{"formula": "Sc-site Cl at the Σ11 (113) symmetric grain boundary ([1-10] tilt axis) of L12-type Al₃Sc", "case": "substituting on the most open Sc site, one solute atom per 1.11 nm²", "xc": "r²SCAN", "remark": "not checked against measurements; the solute relaxes over 1 Å off that site", "energy change on moving the solute from a substitutional site in bulk Al₃Sc to the segregation site [eV]": -0.40}